Computed values

the reaction FNO2(g) → FNO(g) + O(g) was studied in PBE0-D3(BJ)//ωB97X-D3(BJ) (remark: not checked against measurements), where its bond dissociation energy at 0 K equals 3.12 eV.

Within ωB97M-V//ωB97X-D3(BJ), Sr(OH)2 → Sr(OH) + OH (gas phase) (remark: not checked against measurements) is found to have a bond dissociation energy at 0 K of 4.51 eV.

Within B2GP-PLYP-D3(BJ)//ωB97X-D3(BJ), the reaction CF3CN(g) → CF2CN(g) + F(g) (parent molecule: trifluoroacetonitrile) (remark: not checked against measurements) is found to have a bond dissociation energy at 0 K of 4.96 eV.

Within ωB97M-V//ωB97X-D3(BJ), the reaction ReO3Br(g) → ReO2Br(g) + O(g) (remark: not checked against measurements) is found to have a bond dissociation energy at 0 K of 5.70 eV.

the gas-phase dissociation Mo(CO)4(PMe3) → Mo(CO)4 + PMe3 was studied in B2GP-PLYP-D3(BJ)//ωB97X-D3(BJ) (remark: not checked against measurements), where its bond dissociation energy at 0 K equals 2.11 eV.

Within r²SCAN-D4//ωB97X-D3(BJ), the gas-phase dissociation Fe(C4H6)(CO)3 → Fe(CO)3 + 1,3-C4H6 (ligand: butadiene) (remark: not checked against measurements; the double hybrid and the other functionals disagree) is found to have a bond dissociation energy at 0 K of 2.66 eV.

the reaction RuFCl2(g) → RuCl2(g) + F(g) was studied in CCSD(T)//ωB97X-D3(BJ) (remark: not checked against measurements), where its bond dissociation energy at 0 K equals 3.26 eV.

the reaction InBrI(g) → InBr(g) + I(g) was studied in ωB97M-V//ωB97X-D3(BJ) (remark: not checked against measurements), where its bond dissociation energy at 0 K equals 0.83 eV.